AM05 predicts that PdSrGe3 (space group Fmm2) has a DOS near E_F (about ±0.4 eV) of 0.327 states/eV per atom.